Calculated properties

Within r2SCAN-D4/SMD//B3LYP-D4, the aqueous cleavage of the Ge-O bond of Ge(GeH3)3-OH (a cluster model of germanium) by HF2⁻ (extra explicit waters: 3, etchant: 1 M, mechanism: associative) (remark: this method missed its lab check; the change with temperature is unreliable) is found to have a per-bond log10 TST rate (rate in s⁻¹) for 1 M etchant at T = 80 °C of 5.2.
Within DLPNO-CCSD(T)/CBS//B3LYP-D4 plus ωB97M-V/SMD solvation, the aqueous cleavage of the Si-B bond of SiH2(OH)-BH3⁻ (a cluster model of boron-doped silicon) by F⁻ with NH4⁺ (3 additional explicit water molecules, 1 M preassociated etchant, direct pathway without adduct formation) (remark: this method missed its lab check; the change with temperature is unreliable) is found to have a per-bond log10 TST rate (rate in s⁻¹) for 1 M preassociated etchant at T = 80 °C of -7.5.
the Si-H bond cleavage of cluster SiH2(GeH3)-H (SiGe model) by OH⁻(aq) with N(CH3)4⁺(aq) (reactants plus 3 explicit H2O, preformed etchant complex conc. 1 M, associative mechanism) was studied in LC-ωPBE-D3(BJ)/SMD//B3LYP-D4 (remark: this method missed its lab check; the change with temperature is unreliable), where its per-bond log10 TST rate (rate in s⁻¹) for 1 M preassociated etchant at T = 80 °C equals 0.1.
Within LC-ωPBE-D3(BJ)/SMD//B3LYP-D4, the cleavage of the V–O bond by aqueous HF2⁻ in the VO(OH)2-OVO(OH)2 cluster model of V2O5 (3 additional explicit waters, etchant concentration 1 mol/L, via initial coordination of the entering group to the metal) (remark: this method missed its lab check; the change with temperature is unreliable; the metal has fewer neighbors than in many solids, so may react far more easily than its film; the metal may hold too few waters; ωB97M-V's barriers on metals are below measured ones; forms with a further bridge, which can be much lower, were left out) is found to have a per-bond log10 TST rate (rate in s⁻¹) for 1 M etchant at T = 80 °C of 5.7.
the aqueous cleavage of the In-O bond of In(OH)2(H2O)-OZn(OH)(H2O)2 (a cluster model of an oxide of In, Ga, Zn or Sn, such as IGZO or ITO) by acid hydrolysis with H3O⁺ (hydrolysis reaction, 3 additional explicit waters, etchant concentration 1 mol/L) was studied in ωB97M-V/C-PCM//B3LYP-D4 (remark: this method missed its lab check; the change with temperature is unreliable; the metal has fewer neighbors than in many solids, so may react far more easily than its film; the metal may hold too few waters; ωB97M-V's barriers on metals are below measured ones; forms with a further bridge, which can be much lower, were left out), where its per-bond log10 TST rate (rate in s⁻¹) for 1 M etchant at T = 80 °C equals 6.9 and its per-bond log10 TST rate (rate in s⁻¹) for 1 M etchant at T = 160 °C equals 7.8.
Si-O bond breaking by HF(aq) in SiO2 modeled as a Si(OH)3-OSi(OH)2F cluster (extra explicit waters: 3, etchant: 1 M, mechanism: associative) was studied in PBE0-D3(BJ)/SMD//B3LYP-D4 (remark: this method missed its lab check; the change with temperature is unreliable), where its per-bond log10 TST rate (rate in s⁻¹) for 1 M etchant at T = 80 °C equals 4.1.
Within r2SCAN-D4/SMD//B3LYP-D4, the aqueous cleavage of the Hf-O bond of Hf(OH)3-OHf(OH)3 (a cluster model of HfO2) by F⁻ (6 further explicit waters, etchant at 1 mol/L, a path on which the metal first binds the new group) (remark: this method missed its lab check; the change with temperature is unreliable; the metal has fewer neighbors than in many solids, so may react far more easily than its film; the metal may hold too few waters; ωB97M-V's barriers on metals are below measured ones; forms with a further bridge, which can be much lower, were left out) is found to have a per-bond log10 TST rate (rate in s⁻¹) for 1 M etchant at T = 80 °C of 6.3.
Si–O bond cleavage in the zirconium silicate cluster model SiF3–OZr(OH)3 by F⁻ in aqueous solution (extra explicit waters: 3, etchant: 1 M, mechanism: associative) was studied in r2SCAN-D4/SMD//B3LYP-D4 (remark: this method missed its lab check; the change with temperature is unreliable; the metal has fewer neighbors than in many solids, so may react far more easily than its film; the metal may hold too few waters; forms with a further bridge, which can be much lower, were left out), where its per-bond log10 TST rate (rate in s⁻¹) for 1 M etchant at T = 80 °C equals 7.1.